Calculated properties

formula, symmetry, case, functional, remark, calculated band-gap energy [eV], measured
InN, R3m, -, revTPSS, -, 0.00, "InN (phase not stated): band gap 0.7 eV (298 K, low doping, approximate)"
BaCaIrZn₆, P3m1, -, HISS, -, 0.00, -
Nb₄SiC₂P, P6̄m2, -, PBEsol+DMFT, -, 0.00, -
Mg₂Ge₂NSb₃, C2, -, HSEsol, -, 0.34, -
LaPd, P6₃/mmc, -, HSE06, -, 0.00, -
YbPtAs, P6̄2m, under an applied pressure of 6 GPa, r²SCAN, 4f levels left out, 0.00, -
CaPb₂O₅, P1̄, -, HSE06, -, 1.53, -
InGa₂BP₄, P1, -, HSE06, -, 1.20, -
Pt₃ZrTeSe₇, P3m1, under an applied pressure of 1 GPa, HSE06, -, 0.00, -
PtSeS, P2/m, "ordering with P2/m symmetry, 58% of pairs unlike", HSE06+D3, -, 1.02, -
Pb₃GeO₈, P2, -4.5% biaxial strain parallel to (001), M06-2X, -, 4.06, -
RaSr₂PdO₅, Immm, -, PBEsol, -, 0.00, -
C9H6FNO3Te, P-1, -, LDA, -, 0.84, -
LaCmBr3Cl3, P-6, -, r²SCAN, -, 3.81, -
Nb₂O₅, C2/m, -, HSE06, -, 4.13, Nb2O5 (amorphous): band gap 3.4 eV
CO₂, P4₂/mnm, under an applied pressure of 2 GPa, MGGAC, -, 7.86, -